DFT results

Ca6Sr2P (Fm-3m)
functional: DFT-r2SCAN
ε2^inter(0.5 eV): 44
ε2^inter(0.75 eV): 58
ε2^inter(1 eV): 18
ε2^inter(1.25 eV): 10
ε2^inter(1.5 eV): 8.0
ε2^inter(2 eV): 5.8

SrBaGeSe4 (P2_1/m)
functional: r²SCAN+rVV10
mean Bader atomic volume of barium: 27.8 Å³
mean Bader atomic volume of strontium: 19.7 Å³
mean Bader atomic volume of germanium: 14.7 Å³
mean Bader atomic volume of selenium: 36.1 Å³

Mo3NaRbO10 (Pnma)
functional: DFT-r2SCAN
effective mass of holes in the b direction: 3.1 m_e
hole effective mass along c: 24 m_e
hole eff. mass (a direction): 43 m_e

ordered Ag2In0.5Ga0.5 (C2/m)
functional: DFT-r2SCAN
ε1 at 633 nm: -13
imaginary part of the dielectric function at 633 nm: 14

ZrMgO3 (R3c)
functional: DFT-HSE06
computed energy band gap: 6.5 eV

ScPdGe (P-62m)
functional: DFT-r2SCAN
L* (CIELAB colour): 73
color coordinate a*: 3
CIELAB b*: 2
C* value in CIELAB color space: 4

In2CdLiCl5 (Cmc2_1)
functional: r²SCAN+rVV10
computed minimum direct energy gap: 2.36 eV

InTeF (P2_1/m)
functional: r²SCAN+rVV10
Pugh ratio (K/G): 3.61
P-wave velocity VP: 2.43 km/s
transverse sound velocity: 1.09 km/s
Debye-averaged speed of sound: 1.23 km/s
T_Debye: 126 K
κL,min: 0.30 W/m-K

ZnCuTi4C2 (P-6m2)
functional: DFT-r2SCAN
average Bader charge of Ti: 1.49 e
average Bader charge of Cu: -0.98 e
average Bader charge of Zn: -0.90 e
average Bader charge of C: -2.04 e

CrWAsO (P4/nmm)
functional: DFT-r2SCAN
remark: metallic, and in good metals electrons carry most of the heat
Pugh ratio (K/G): 2.92
P-wave velocity VP: 4.69 km/s
transverse sound velocity: 2.27 km/s
Debye-averaged speed of sound: 2.55 km/s
T_Debye: 293 K
κL,min: 0.76 W/m-K

Cs3NdAc2Te6 (C2/m)
functional: r²SCAN+rVV10 shifted to the HSE06 gap
refractive index at 589 nm normal to the ab plane: 2.48
refractive index n along [010] at λ = 589 nm: 2.65
a-axis refractive index at 589 nm: 2.65

Ni2Gd3 (C2/m)
functional: DFT-r2SCAN
11 component of the elastic stiffness tensor in Voigt notation: 92.1 GPa
12 component of the elastic stiffness tensor in Voigt notation: 46.8 GPa
13 component of the elastic stiffness tensor in Voigt notation: 36.4 GPa
22 component of the elastic stiffness tensor in Voigt notation: 86.9 GPa
23 component of the elastic stiffness tensor in Voigt notation: 41.3 GPa
33 component of the elastic stiffness tensor in Voigt notation: 88.8 GPa

Y2ZnAl2 (Immm)
functional: DFT-r2SCAN
ε2^inter(3 eV): 12
ε2^inter(5 eV): 8.0

ThBa3S7 (Imm2)
functional: r²SCAN+rVV10
heat of formation: -2.0 eV atom⁻¹

PdIr4Y5 (P4/mmm)
functional: DFT-r2SCAN
remark: metallic, and in good metals electrons carry most of the heat
Pugh ratio (K/G): 3.39
P-wave velocity VP: 4.07 km/s
transverse sound velocity: 1.87 km/s
Debye-averaged speed of sound: 2.11 km/s
T_Debye: 230 K
κL,min: 0.59 W/m-K

IrTlCsF6 (P312)
functional: DFT-r2SCAN
minimum Ir–F interatomic distance: 1.95 Å
minimum Tl–F interatomic distance: 2.73 Å
minimum Cs–F interatomic distance: 3.03 Å